Simulation summary

formula & space group & theory & electrons per atom (filled shells, Pu 5f) & band centre from the valence band top (filled shells, Pu 5f) [eV] & electrons per atom (filled shells, O 2p) & band centre from the valence band top (filled shells, O 2p) [eV] \\
\hline
tetragonal Ba$_{2}$AgPuO$_{6}$ & I4/m & r2SCAN+U & 4.8 & -2.54 & 4.8 & -2.85 \\